Simulation summary

Task: estimate the r2SCAN+rVV10 result for a neutral Al-on-Ru antisite in MnRuNiAl (F-43m) (32-atom cell, from the pure elements).
Answer: formation enthalpy 0.42 eV

Task: estimate the r²SCAN result for LiAgF2 (P4/mmm).
Answer: mixing energy relative to LiF and AgF in the Fm-3m structure 225.3 meV/atom

Q: What does HSE give for the RhPdAs(10-10) surface (P-62m) (22.3 Å thin film)?
A: The density of electronic states g(E) within roughly 0.2 eV on either side of the Fermi level is 0.201 states/eV per atom.

Q: What does PBEsol+DMFT give for CoPdSi (P4/nmm)?
A: The largest paramagnetic-state d-shell local moment at long times is 0.221 μ_B, the maximum instantaneous local moment of a d shell is 1.357 μ_B and the quasiparticle mass renormalisation is 1.413.

Task: estimate the Stillinger-Weber (force field) result for Cd2Hg3Te5 (Imm2) (remark: without LO-TO splitting).
Answer: highest optical phonon frequency at Γ 193 cm^-1

Task: estimate the r²SCAN result for the (001) surface of La2Ni3Si2 (C2/m) (17.8 Å film).
Answer: density of electronic states g(E) within roughly 0.2 eV on either side of the Fermi level 0.679 states/eV per atom

Task: estimate the HSE result for HfRh2Zn (Fm-3m).
Answer: density of electronic states g(E) within roughly 0.4 eV on either side of the Fermi level 0.166 states/eV per atom

Q: What does GGA-PBEsol give for CaMgAuIn (Cmc21)?
A: The Debye temperature from elastic constants is 218.2 K.

Q: What does HISS give for a (100) film of Mn3Ga2Al2 (about 8 Å thick (on the ordered crystal's own axes), with Sn for the outermost Al)?
A: The calculated bandgap energy is 0.00 eV.

Task: estimate the HSE result for the Ti2TaNb8(110) surface (C2/m) (8.6 Å thin film) (remark: doubtful: it includes the strain energy of another functional's geometry).
Answer: surface formation energy 2.43 J m⁻²

Q: What does SCAN+rVV10 give for Ga substituting for Al (site 1 of 4) in SrLa3Al8 (P3m1) (1 in 24)?
A: The density of electronic states g(E) within roughly 0.4 eV on either side of the Fermi level is 0.576 states/eV per atom.

Q: What does r2SCAN+SOC give for the Pd5Ag3(110) surface (Fmmm) (11.4 Å thin film)?
A: The density of electronic states g(E) within roughly 0.2 eV on either side of the Fermi level is 0.734 states/eV per atom.

Task: estimate the MS-PBEl result for HfWS2Te2 (Cm).
Answer: density of electronic states g(E) within roughly 0.4 eV on either side of the Fermi level 0.397 states/eV per atom

Q: What does mBEEF give for the (11-20) surface of Rb3HCl2 (P-3m1) (9.0 Å film)?
A: The valence band maximum below the vacuum level is 4.15 eV.

Q: What does r2SCAN+D3(BJ)-ATM give for Zr2Cu2Ga3 (P21/m)?
A: The density of electronic states g(E) within roughly 0.4 eV on either side of the Fermi level is 0.339 states/eV per atom.

Q: What does MS0 give for Cu2VSeS3 (Cm) (remark: doubtful: it includes the strain energy of another functional's geometry)?
A: The heat of formation is -0.45 eV atom⁻¹.